Simulation summary

When intermetallic Ca<sub>3</sub>Pd<sub>2</sub> (P4/mbm) is calculated with HSE12, the average DOS within approximately ±0.4 eV of the Fermi level is 0.346 states/eV per atom.
When ZnAs2 (monoclinic, P21/c) is measured, the electron mass is 0.35 m_e. When ZnAs2 (Pna21) is calculated with mBJ, the electron band mass is 0.51 m_0.